First-principles data

Al3Sc (Pm-3m), randomly placed Si atoms on Al sites, 5.8 per 100 lattice sites, or 8% of the Al sites, atoms at rest, averaged over directions by LDA + Kubo-Greenwood on PBEsol geometries => residual (zero-temperature) resistivity 12.0 μΩ·cm, residual electrical resistivity normalized by defect concentration 2.1 μΩ cm per % of sites
Mo (Im-3m), randomly placed Hf atoms on Mo sites, 3.0 per 100 lattice sites, atoms at rest, averaged over directions by LDA + Kubo-Greenwood on PBEsol geometries => residual (zero-temperature) resistivity 3.8 μΩ·cm, residual electrical resistivity normalized by defect concentration 1.3 μΩ cm per % of sites
amorphous Ta48Si12C40, melt-quenched, atoms at rest by r2SCAN + Kubo-Greenwood on PBEsol geometries (remark: this method missed its lab check on glasses; some light atoms bonded to each other; a learned potential made the glass) => ρ(T → 0) 215 μΩ·cm
hexagonal tungsten monocarbide (P-6m2), randomly placed Cu atoms on W sites, 2.9 defects per 100 lattice sites, i.e. 6% of the W sublattice, static lattice, directionally averaged by r2SCAN + Kubo-Greenwood on PBEsol geometries => residual (zero-temperature) resistivity 281 μΩ·cm, residual electrical resistivity normalized by defect concentration 96 μΩ cm per % of sites